{"compound": "Sc2AlP3", "space_group": "C222, orthorhombic", "method": "HSE06", "formation energy [eV per atom]": -0.9}